First-principles data

## Rh<sub>7</sub>Y in Fm-3m
LDA results
near-Fermi-level density of states (DOS, window half-width ≈ 0.4 eV): 1.059 states/eV per atom